DFT results

crystal	symmetry	theory	result
MnGeO4	Cmmm	r2SCAN+U	C44 184 GPa; C55 143 GPa; C66 50.2 GPa
Ag4Hg3Sn2Se9	P1	r2SCAN+rVV10	C11 58.2 GPa; C12 25.6 GPa; C13 26.6 GPa; C22 45.8 GPa; C23 26.8 GPa; C33 58.7 GPa
Mg2BN2Cl	Pbca	r2SCAN meta-GGA	C44 51.3 GPa; C55 35.3 GPa; C66 30.5 GPa
Sc2HfNbN4	P2/m	r2SCAN meta-GGA	C44 189 GPa; C55 189 GPa; C66 175 GPa; C15 -26.2 GPa; C25 28.7 GPa; C35 -0.5 GPa